Mo2WAl [P4/mmm]
functional: r²SCAN
Debye temperature (elastic): 378.3 K

Cs3TlF4 [R3m]
functional: PBEsol
Debye temperature (elastic): 142.0 K

Sr3PbTe4 [Pmmm]
functional: PBEsol
Debye temperature (elastic): 194.5 K

CsScS2 [R-3m]
functional: PBEsol
Debye temperature (elastic): 316.1 K

Sc3AlSi2 [Immm]
functional: PBEsol
Debye temperature (elastic): 555.8 K

Ag2La2ON3 [Pm]
functional: PBEsol
Debye temperature (elastic): 349.6 K

La2CuSi [Fm-3m]
functional: PBEsol
Debye temperature (elastic): 208.9 K

BaPbTe2 [R-3m]
functional: PBEsol
Debye temperature (elastic): 170.6 K

Sn4GePb3 [Pmm2]
functional: PBEsol
Debye temperature (elastic): 154.1 K

Cu3YAl2O6 [C2/m]
functional: PBEsol
Debye temperature (elastic): 510.5 K

SrNiZnGa [R3m]
functional: HSE06
Debye temperature (elastic): 243.1 K

MgTiAgIn [P4mm]
functional: PBEsol
Debye temperature (elastic): 295.2 K

RhPt4Au4 [I4/mmm]
functional: PET-OMat-S (machine-learned potential)
Debye temperature (elastic): 197.8 K

ZnIn2SSe3 [P1]
functional: PBEsol
Debye temperature (elastic): 214.4 K

AlP [Cmc2_1]
functional: r²SCAN
Debye temperature (elastic): 562.0 K
expt.: AlP (F-43m): Debye temperature 687 K (300 K)

SnGe8Si3 [Pmm2]
functional: GFN1-xTB (tight binding)
Debye temperature (elastic): 309.3 K

ordered Cs0.5Rb1.5Te [P-4m2]
functional: PBEsol
Debye temperature (elastic): 109.2 K

AlBN2 [Pmn21]
functional: PET-OMAD-S (machine-learned potential)
Debye temperature (elastic): 1181 K

AlRhF6 [R-3]
functional: HSE06
Debye temperature (elastic): 484.6 K

GeB2ZrS3O3 [P1]
functional: HSE06
Debye temperature (elastic): 324.0 K

Cd2Ge2PSbAs2 [C2]
functional: PBEsol
Debye temperature (elastic): 253.3 K

ordered Zn0.5Hg0.5SiO3 [R3]
functional: PBEsol
Debye temperature (elastic): 638.0 K

CsRbSeF6 [P3m1]
functional: PBEsol
Debye temperature (elastic): 189.3 K

Ag2InBS4 [I-4]
functional: PBEsol
Debye temperature (elastic): 249.3 K